DFT results

Fe-Co-Ni compound Fe4CoNi3 [P4mm]; MACE-MPA-0 (machine-learned potential); incompressibility 175 GPa